Calculated properties

With DFT (PBEsol), we obtain for P substituting for O (next to 1 Hf, 2 La and 1 Sr) in SrLa2HfO6 in R3 (1 in 18) a ΔE_sub of 6.43 eV. Calculations on a nitrogen atom occupying an oxygen lattice site in Y4O in Pm-3m (1 in every 8 substituted) with SevenNet-0 (machine-learned potential) yield a ΔE_sub of 2.61 eV. Calculations on a niobium atom occupying a titanium lattice site in TiIr3 in P63/mmc (1 in every 6 substituted) with TM (remark: doubtful: it includes the strain energy of another functional's geometry) yield a ΔE_sub of 0.11 eV. With r²SCAN+D3(BJ)-ATM+SOC, we obtain for Sn substituting for Sb in MgCuSb in Pnma (1 in 16) (remark: doubtful: it includes the strain energy of another functional's geometry) a ΔE_sub of 0.43 eV. Calculations on a cadmium atom occupying a gold lattice site in YAu2 in I4/mmm (1 in every 18 substituted) with hybrid DFT (HSE06) yield a ΔE_sub of 0.81 eV. With DFT (r2SCAN), we obtain for Zr substituting for Lu in LuPtAl in Pnma (1 in 8) a ΔE_sub of 0.50 eV. With DFT (PBEsol), we obtain for a manganese atom occupying a rhodium lattice site in CrRh2Se4 in P-1 (1 in every 8 substituted) a ΔE_sub of 0.09 eV. Calculations on Se substituting for O (4-fold site) in hexagonal La2O3 in P-3m1 (1 in 27) with hybrid DFT (HSE06) (remark: doubtful: it includes the strain energy of another functional's geometry) yield a ΔE_sub of 4.64 eV.